{"compound": "Hf3Ti2Ge3", "space_group": "P63/mcm", "system": "Bi substituting for Ge, 1 in 12", "method": "r2SCAN+D3(BJ)", "average DOS within approximately ±0.4 eV of the Fermi level [states/eV per atom]": 0.533}
{"compound": "Hf7C3", "space_group": "R-3m", "system": "neutral Hf vacancy (site 1 of 4), 30-atom cell", "method": "HISS", "average DOS within approximately ±0.4 eV of the Fermi level [states/eV per atom]": 0.435}
{"compound": "ordered ZnS0.75Te0.25", "space_group": "P-4m2", "system": "neutral sulfur monovacancy (VS) (site 1 of 2), 32-atom cell, μ_i = μ_i(pure element)", "method": "MACE-MPA-0 (machine-learned potential)", "energy of formation [eV]": 3.58}
{"compound": "PdNi2Si4", "space_group": "R-3m", "system": "Al substituting for Si (9-fold site), 1 in 16", "method": "PET-MAD-S 1.6 (machine-learned potential)", "substitutional energy [eV]": -0.49}
{"compound": "Co2N (100) surface", "space_group": "Pnnm", "system": "8.4 Å slab", "method": "hybrid DFT (HSE06)", "calculated energy gap [eV]": 0.00}
{"compound": "Cs2Zn2STe2 (010) surface", "space_group": "C2/m", "system": "11.0 Å slab", "method": "DFT-LDA", "ionisation energy [eV]": 4.47}
{"compound": "HfWO5", "space_group": "Pm", "method": "DFT (PBEsol)", "formation energy from the elements [eV atom⁻¹]": -2.66}
{"compound": "V6MnIn", "space_group": "Pm-3", "system": "neutral In-on-Mn antisite, 32-atom cell, from the pure elements", "method": "PET-OMat-S (machine-learned potential)", "energy of formation [eV]": 0.24}